Computed values

formula, symmetry, case, functional, remark, result
CoLaScO4 (cobalt lanthanum scandium oxide), "I4mm, no. 107", -, PBEsol, doubtful, spin polarization near the Fermi level 29.32 %
TiVO4, P2, -, PBE, "doubtful: the average over energy may be far from the value at the Fermi level itself, and can even change the other way", spin polarization near the Fermi level 75.07 %
CaCu5-type lanthanum pentanickel, -, -, vdW-DF-C09, doubtful: the smearing may have much effect on the result, spin polarization near the Fermi level -7.83 %; largest single-site spin moment (m_max) 0.164 μB
L12 Ni3Pd, -, -, PBEsol, -, spin polarization near the Fermi level -78.98 %; arithmetic mean of the Voigt and Reuss shear moduli 92.73 GPa; E_Hill 243.2 GPa; elastic constant C11 293.0 GPa; elastic constant C12 176.1 GPa; elastic constant C44 126.3 GPa
ScFe5Sn2C2, I4/mmm, -, PBE, not the ground state, spin polarization near the Fermi level -14.59 %; largest single-site spin moment (m_max) 1.844 μB
Bi2RuFeO6 (bismuth ruthenium iron oxide), "R3, no. 146", -2.4% biaxial strain in the (0001) plane, PBE, not the ground state; doubtful, spin polarization near the Fermi level 42.60 %; total energy per atom referenced to zero strain 10.01 meV atom⁻¹
NaLiFe2Bi2 intermetallic, "P4mm, no. 99", -, PBEsol, doubtful, spin polarization near the Fermi level 25.90 %
VGe3 (vanadium germanide), "Pm-3n, no. 223", -, PBE, doubtful, spin polarization near the Fermi level -36.80 %
WCrO6 (tungsten chromium oxide), "P4/mmm, no. 123", on the lattice of WMoO6, PBE, doubtful, spin polarization near the Fermi level -46.75 %
Na2ZnMnO4, P-6m2, -, PW91, doubtful, spin polarization near the Fermi level 94.89 %; largest single-site spin moment (m_max) 2.816 μB
Zr2FePt3 intermetallic, "R-3m, no. 166", -, PBEsol, -, spin polarization near the Fermi level -41.68 %; largest single-site spin moment (m_max) 2.318 μB
PbSrRu2O6 (lead strontium ruthenium oxide), "Fm-3m, no. 225", at 1.5 GPa, PBEsol, -, spin polarization near the Fermi level 14.88 %